Task: estimate the r2SCAN result for CaNi2Zn3 (P6/mmm).
Answer: density 6.37 g/cm³, energy above competing phases -37 meV/atom, cohesive energy 2.94 eV/atom and states at Fermi level 0.50 per eV per atom

Q: What does r2SCAN give for Cr4Ni15Ga (I4/m)?
A: The density is 8.77 g/cm³, the energy above competing phases is 29 meV/atom, the cohesive energy is 4.36 eV/atom and the states at Fermi level is 0.93 per eV per atom.

Task: estimate the r2SCAN result for HgNb15N16 (Fmm2).
Answer: density 8.69 g/cm³, energy above competing phases 179 meV/atom, cohesive energy 6.52 eV/atom and states at Fermi level 0.33 per eV per atom

Q: What does r2SCAN give for In2GeSe (I-42d)?
A: The density is 5.34 g/cm³, the energy above competing phases is 0 meV/atom and the cohesive energy is 3.14 eV/atom.

Task: estimate the r2SCAN result for CuSbS (Pnma).
Answer: density 5.35 g/cm³, energy above competing phases 39 meV/atom and cohesive energy 3.32 eV/atom

Q: What does r²SCAN+rVV10 give for Tl2ThTe3 (C2/m)?
A: The density is 7.68 g/cm³, the energy above competing phases is -30 meV/atom and the cohesive energy is 4.02 eV/atom.

Q: What does r2SCAN give for Pr2GeAs (Cmcm)?
A: The density is 6.51 g/cm³, the energy above competing phases is 10 meV/atom and the states at Fermi level is 0.37 per eV per atom.

Task: estimate the r²SCANh result for BiSn7O16 (Immm).
Answer: density 7.27 g/cm³ and energy above competing phases 46 meV/atom

Task: estimate the r2SCAN result for Mg3In2S6 (R3).
Answer: density 3.01 g/cm³, energy above competing phases 55 meV/atom and cohesive energy 3.73 eV/atom

Q: What does r2SCAN give for Mg2Al2O5 (Ima2)?
A: The density is 3.48 g/cm³, the energy above competing phases is 141 meV/atom and the cohesive energy is 5.81 eV/atom.

Q: What does r2SCAN give for Ti18Pt42O (C2/m) (treated as non-magnetic)?
A: The density is 16.28 g/cm³, the cohesive energy is 6.18 eV/atom and the states at Fermi level is 0.422 per eV per atom.

Q: What does r2SCAN give for Sr2Cu5Al5 (Cmmm)?
A: The density is 4.96 g/cm³, the energy above competing phases is 55 meV/atom, the cohesive energy is 3.69 eV/atom and the states at Fermi level is 0.42 per eV per atom.